Computed values

According to PBEsol+SOC, a (0001) film of Pt₃Au₂ (~12 Å thick ({111} of the parent cubic lattice), outermost Pt replaced by Ni) (remark: doubtful) has a magnetic moment of 0.25 μB/atom.
At the r2SCAN level, HfVO₄ [No. 26] shows a magnetic moment of 0.17 μB/atom.
At the r2SCAN+rVV10 level, the (001) surface of CoVO4 [C2/m] (5.9 Å film) shows a magnetic moment of 0.50 μB/atom.
According to optB86b-vdW+U+SOC, the Mg₃Gd(110) surface [No. 225] (7.7 Å thick film) (remark: not the ground state) has a magnetic moment of 1.94 μB/atom.
At the PBEsol level, the CeBr₃(0001) surface [No. 176] (12.9 Å thick film) shows a magnetic moment of 0.25 μB/atom.
According to LDA (VWN), a sheet of Mn₂GeI₆ [No. 162] (layer count 2) (remark: not the ground state) has a magnetic moment of 1.11 μB/atom.
According to PBEsol, Fe₂RhAu₅Al₄ [No. 139] has a magnetic moment of 0.46 μB/atom.
According to PBEsol, a (100) film of BaRhPdSb₂ (≈9-Å-thick layer with the outermost Rh substituted by Co, indices in the ordered crystal's lattice basis) has a magnetic moment of 0.10 μB/atom.
According to HSE06, Na₂SrCoO₄ [No. 82] has a magnetic moment of 0.38 μB/atom.
At the optPBE-vdW level, Mn₈FeNi₃As₄ [No. 215] shows a magnetic moment of 1.02 μB/atom.
According to r2SCAN, the (11-20) surface of IrCo2Pt [R-3m] (4.0 Å film) has a magnetic moment of 1.31 μB/atom.
According to PBEsol, the TaMn₂Ge(110) surface [No. 225] (6.2 Å thick film) has a magnetic moment of 0.67 μB/atom.